First-principles data

| Formula | Symmetry | Case | Functional | Remark | Net moment [μB/atom] | lab value |
|---|---|---|---|---|---|---|
| L12 Mn3Ge | Pm-3m | - | mBEEF | - | 1.77 | Mn3Ge (D0_22, I4/mmm): saturation moment per atom = 0.23 μB (298 K, composition Mn3.4Ge) |
| Cu4ErZn | F-43m | - | HSE | - | 0.51 | - |
| Cr3Si | Fm-3m | under uniaxial strain of +1.6% in the [001] direction | DFT-LDA | - | 0.00 | - |
| Mn2Se4Si | Cmmm | - | r²SCAN | - | 0.00 | - |
| C5TiW4 | P-6m2 | - | r2SCAN-L | - | 0.06 | - |
| CoCu2In2 | P3m1 | under 16 GPa | HSE12s | doubtful: the run may have ended in a false, metastable or unconverged electronic or spin state | 0.42 | - |
| Fe3Al | Fm-3m | +1.2% biaxial strain in the (111) plane | GGA-PBEsol | - | 1.47 | unstrained Fe3Al (Fm-3m): saturation moment per atom = 1.3 μB |
| Fe2HfPd9 | P-3m1 | - | GGA-PBEsol | not the ground state | 0.72 | - |
| Ga3Ge4Mn4Zn | Amm2 | - | r²SCAN | - | 1.05 | - |
| Al3Fe2 | I4/mmm | - | GGA-PBEsol | - | 0.04 | - |
| CrRbS2 | R3m | -2% isotropic strain within the (10-10) plane | GGA-PBEsol | - | 0.75 | - |
| BiFeO3 | R-3c | - | GGA-PBEsol | - | 0.62 | BiFeO3 (perovskite): saturation moment per atom = 0.01 μB (in a saturating field, 5 K, weak ferromagnetism of canted antiferromagnet, epitaxial film, SQUID magnetometry) |